1. Dy4Tl5 [P63/mcm]: r2SCAN+rVV10 energy of formation -0.4 eV/atom
2. cubic Co2Ta4C [Fd-3m]: r2SCAN meta-GGA energy of formation -0.4 eV/atom